First-principles data

When substitutional S (Si site) at the (011) twin boundary of NiSi in the MnP structure (1.51 solute atoms per nm²) is calculated with r²SCAN + Landauer transport (remark: this method missed its lab check on pure metals' clean boundaries; may not be converged), the specific resistance added to the clean boundary's is -0.020 fΩ m², the specific resistance is 1.81 fΩ m², the mean electron reflection probability is 50.5 % and the Landauer conductance per area is 0.2787 ×10¹⁵ S/m².

We ran r²SCAN-D4//ωB97X-D3(BJ) on the gas-phase dissociative ionization e⁻ + TaO(OMe)3 → TaO(OMe)2 + OCH3⁺ (rearranged) + 2 e⁻ (remark: not checked against measurements) and found that its thermochemical threshold energy at 0 K is 12.25 eV.

When MoCl5 adsorbed on a full inhibitor layer of diethyl disulfide (bound by Et2S2 → 2 C2H5S*; 2.7 per nm²) on bare W(110) (1.48 nm² cell) is calculated with transition-state theory on rev-vdW-DF2//r²SCAN+rVV10 (remark: not checked against measurements; the inhibitors move aside, over an unknown barrier; with estimated vibrations), the Arrhenius activation energy of molecular desorption (400 °C) is 3.56 eV, the log10 of the rate constant of molecular desorption in s⁻¹ (250 °C) is -15.6, the log10 of the rate constant of molecular desorption in s⁻¹ (400 °C) is -8.0 and the log10 of the rate constant of molecular desorption in s⁻¹ (550 °C) is -3.1.

We ran r²SCAN ΔSCF on an O atom (of a hydroxyl; neighbours Ga at 1.94 Å (which has 5 O); H at 0.971 Å; 0.97 Å from the defect) at interstitial H (charge -1; as a hydroxyl; nearest metals Ga at 2.6 Å, Ga at 2.6 Å, Ga at 2.8 Å, Ga at 2.9 Å and Ga at 3.1 Å) in Ga₂O₃ in the amorphous state (remark: a learned potential made the glass; metals trap two of the electrons, and in HSE06 such forms are almost never as stable as charge +1; includes a lasting rearrangement of the glass; without the cell's charged background, about 0.2 eV higher per unit of positive charge) and found that its core-level O 1s binding-energy shift (relative to its element's mean in the defect-free film) is 0.38 eV.

We ran HSE06 on r²SCAN geometries on an H atom (neighbours In at 2.21 Å (which has 5 O); nearest O at 2.60 and 2.63 Å; H at 0.843 Å) at an O vacancy holding two H (charge +1; as H2; the missing O was bonded to 3 Ga; nearest metals Ga at 1.8 Å, Ga at 2.2 Å, Ga at 2.3 Å, Ga at 3.3 Å and In at 3.4 Å) in amorphous In-Ga oxide (In:Ga = 1:1) (remark: a learned potential made the glass; it may ionize in a larger cell; this form is never the stable one in HSE06) and found that its net s spin on the atom (in its PAW sphere) is 0.046 electrons.

When the reaction [Sn(H₂O)₅]²⁺ + C₃H₄N₂ ⇌ [Sn(C₃H₄N₂)(H₂O)₃]²⁺ + 2 H₂O in aqueous solution (ligand, in any protonation state: pyrazole) is calculated with PBE0-D3(BJ)/SMD//B3LYP-D4 with no outer waters (remark: the same calculation in ωB97M-V/SMD missed its lab check; the method's mean absolute error on like measurements is 8.8 log units), the log10 of the binding constant at 25 °C is 2.5.

When Si-C cleavage by HF(aq) in Si(OH)₃-CH₂SiH₃ (cluster model for SiC or SiCO) (no further explicit waters, etchant at 1 mol/L, associative path) is calculated with r²SCAN-D4/SMD//B3LYP-D4 (remark: this method missed its lab check), the Gibbs energy barrier at 25 °C (largest rise from the reactants or any minimum reached first) is 138.9 kJ/mol and the log10 of the Eyring rate per bond in s⁻¹ (25 °C, 1 mol/L of etchant) is -11.5.

We ran transition-state theory on HSE06-D3(BJ)//r²SCAN+rVV10 on MoO2Cl2 adsorbed on a full inhibitor layer of (dimethylamino)trimethylsilane (bound by SiMe3(NMe2) + H* → SiC3H9* + C2H7N; 2.8 per nm²) on amorphous SiO₂ surface with an OH density of 4.1 nm⁻² (1.45 nm² cell, gas at 10 Pa) (remark: not checked against measurements; one patch of a glass that a learned potential made; the slab has a lower form; with estimated vibrations) and found that its log10 of the equilibrium fractional coverage by the intact molecule, ignoring reactions (400 °C) is -8.9.

When Hf in place of one Ru atom in the top plane of the stepped Ru(10-15) surface is calculated with RPBE on rescaled rev-vdW-DF2 geometries (remark: the same calculation in rev-vdW-DF2 missed its lab check on pure metals), the substitution energy (Hf taken from solid Hf, Ru returned to solid Ru) is -1.63 eV and the segregation energy (from the like site 3.9 Å deep, negative if this site is favored) is -0.77 eV.

We ran ωB97X-D3(BJ) on gaseous ScH(OMe)2⁺ (doublet, cation of: hydridodimethoxoscandium) and found that its Sc-H distance (center to ligand) is 2.579 Å, its Sc-O distance (center to ligand) is 1.794 Å, its smallest H-Sc-O angle is 114 degrees, its largest H-Sc-O angle is 116 degrees and its O-Sc-O angle is 121 degrees.

When the gas-phase dissociation Ti(NMe2)(OH) → Ti(NMe2) + OH is calculated with r²SCAN-D4//ωB97X-D3(BJ) (remark: not checked against measurements; a ground state's spin is unsure), the bond dissociation energy at 0 K is 5.20 eV.

We ran HSE06 ΔSCF on r²SCAN geometries on the As_N-Hᵢ associate in hexagonal GaN (charge -1, atom: N with 4 Ga at 1.91 to 1.99 Å, 2.4 Å from the defect) (remark: such values missed their lab check) and found that its core-level N 1s binding-energy shift (relative to the perfect crystal) is -0.97 eV.

When zincblende GaN with 25% Sc cation substitution (stress-free, one quasi-random Ga36Sc12N48 cell) is calculated with DFT-LDA (remark: not checked against measurements), the energy relative to the wurtzite phase is 19.3 meV per formula unit.

We ran rev-vdW-DF2 on the surface reaction MoBr₂_ads → MoBr_ads + Br_ads on single-crystal Mo(110) (remark: this method puts whole depositions too far uphill) and found that its reaction energy (each species adsorbed separately) is -0.09 eV.

We ran HSE on IrLaP (space group I4₁md, tetragonal) (r2SCAN structure) and found that its mean Fermi velocity is 5.11 ×10⁵ m/s.

When the gas-phase reaction SnMe3(iPr) → SnHMe3 + propene is calculated with PBE0-D3(BJ) (remark: not checked against measurements), the activation enthalpy at 298 K (one step) is 320.2 kJ/mol and the activation entropy at 298 K and 1 bar (one step) is 1 J/(mol K).

We ran ωB97M-V//ωB97X-D3(BJ) on the gas-phase dissociative ionization e⁻ + ZnEt(tBu) → ZnEt + tBu⁺ + 2 e⁻ (remark: not checked against measurements) and found that its thermochemical threshold energy at 0 K is 9.10 eV.

When an O atom (bonded to 2 Ga and 2 Zn; 2.82 Å from the defect) at an O vacancy holding one H (charge -1; as H on metal; the missing O was bonded to 1 In, 1 Ga and 1 Zn; nearest metals In at 2.0 Å, Zn at 2.0 Å, Ga at 2.0 Å, Ga at 3.0 Å and Zn at 3.7 Å) in InGaZnO₄ (amorphous, low density, 4.75 g/cm³) is calculated with r²SCAN (remark: such values missed their lab check; a learned potential made the glass; it may ionize in a larger cell; metals trap two of the electrons, and in HSE06 such forms are almost never as stable as charge +1), the quadrupole coupling C_Q of ¹⁷O is -2.83 MHz and the field-gradient asymmetry η is 0.87.

When the Σ3 (33-2)/(-1 -1 14)[1-10] asymmetric tilt grain boundary in bcc Ta is calculated with GGA-PBEsol (remark: the same calculation in r2SCAN missed its lab check), the grain boundary energy is 0.821 J/m².

We ran r²SCAN+rVV10 on rearranged NH₂/NH-terminated amorphous Si₃N₄ after adsorption of 5.2 HF/nm² (1.16 nm² cell) (remark: a rebuilt layer, which a real surface needn't reach; from a provisional projection; one patch of a glass that a learned potential made) and found that its mean F-Si ICOHP (added F bonded to 1 Si) is -8.40 eV and its mean F-Si bond order ICOBI (added F bonded to 1 Si) is 0.61.

We ran HSE on S on As's site in zinc-blende AlAs (space group F-43m) (with the pure elements as reservoirs) (remark: not checked against measurements) and found that its formation energy with Fermi level in mid gap is -0.51 eV, its most stable charge with Fermi level in mid gap is 1 e and its formation energy with Fermi level at valence band top (charge +1) is -1.55 eV.

We ran ωB97M-V//ωB97X-D3(BJ) on formation of the H⁺ fragment ion from gaseous HOCH₂CH₂OH⁺ by neutral loss of HOCH₂CH₂O (parent molecule: ethylene glycol) (remark: not checked against measurements) and found that its dissociation energy at 0 K is 8.33 eV.

When the reaction Al(dmap)(CH3)2* → Al(CH3)2* + dmap* on Al/Ni-terminated NiAl(110) (dmap: 1-dimethylamino-2-propoxide) is calculated with RPBE//rev-vdW-DF2 (remark: this method puts whole depositions too far uphill), the reaction energy (each species adsorbed separately) is 0.33 eV.

When an isolated pair of neutral Cu atoms (lowest electronic state found, relative to the separate atoms) is calculated with scalar-relativistic LDA (remark: not checked against measurements), the interaction energy (1.2 Å apart) is 30.87 eV, the interaction energy (1.3 Å apart) is 17.79 eV, the interaction energy (1.4 Å apart) is 9.676 eV, the interaction energy (1.5 Å apart) is 4.620 eV, the interaction energy (1.6 Å apart) is 1.469 eV and the interaction energy (1.8 Å apart) is -1.637 eV.

When an O atom (bonded to 2 In and 2 Zn at 2.11 to 2.19 Å) in amorphous oxide of In and Zn in the atomic ratio 1:2 (defect-free, quenched sample 2) is calculated with HSE06 on r²SCAN geometries (remark: such values missed their lab check; a learned potential made the glass), the quadrupole coupling C_Q of ¹⁷O is -3.85 MHz.

When a C atom (bonded to N and 2 C; 3.3 Å above the adsorbate-free surface's top heavy atom) of intact adsorbed benzotriazole on bare (100) face of TiN (coverage 0.86 per nm²) is calculated with PBEsol ΔSCF on r²SCAN+rVV10 geometries (remark: not checked against measurements), the core-level C 1s binding-energy shift (relative to C bonded to N and 2 C in gaseous benzotriazole, 1.38, 1.40 and 1.41 Å from its heavy neighbours, after adding the adsorbate-free surface's work function) is -2.29 eV.

We ran PBE0-D3(BJ)//ωB97X-D3(BJ) on the gas-phase ion-pair formation e⁻ + Mo(iPrCp)2H → Mo(iPrCp)H⁺ + iPrCp⁻ + e⁻ (remark: not checked against measurements; a ground state's spin is unsure) and found that its thermochemical threshold energy at 0 K is 9.28 eV.

We ran r²SCAN+rVV10 on a Hf atom (in C6H18HfN3; bonded to 3 N, and to 3 O of the surface) of the adsorbed product of the step Hf(NMe2)4 → Hf(NMe2)3* + NMe2* on bare anatase TiO2(101) (coverage 0.86 per nm²) (remark: the product may have lower forms) and found that its shortest bond length Hf-N is 2.04 Å, its longest bond length Hf-N is 2.27 Å, its shortest bond length Hf-O (to the surface) is 2.06 Å, its longest bond length Hf-O (to the surface) is 2.26 Å and its height above the adsorbate-free surface's top heavy atom is 1.2 Å.

When Rh(Me-amd)(CO) adsorbed on Rh(111) (Me-amd: N,N'-dimethylacetamidinate) is calculated with RPBE//rev-vdW-DF2 (remark: the same calculation in rev-vdW-DF2 missed its lab check), the formation energy (against Rh(s), CH4(g), NH3(g), H2O(g) and H2(g)) is 7.11 eV.

When the reaction MoBr₄* + Si* → MoBr₃* + SiBr* on Si-terminated Mo₃Si(110) is calculated with rev-vdW-DF2 (remark: this method missed its lab check; the saddle has no imaginary mode on a rigid slab; the barrier may be too low, as DFT didn't follow the whole path), the activation barrier from the separately adsorbed reactants is 0.48 eV.

When an extra Sn atom in amorphous SiOₓ with x = 1.5 (charge +1, Fermi level at mid-gap, mean over cells' lowest sites) is calculated with PBEsol on r²SCAN geometries (remark: not checked against measurements; the glass is a bond-switching model), the solution energy (against bulk Sn) is 2.80 eV and the solution energy (against a free Sn atom) is -0.77 eV.

We ran r²SCAN on HSE06 geometries on a Zr_Hf center in m-HfO₂ (charge -1, spin 1/2, about C1 symmetry, nucleus: Hf with 7 O at 2.05 to 2.25 Å, 5.77 Å from the atom with the most spin) and found that its net spin on the atom (in its Voronoi cell) is 0.007 electrons.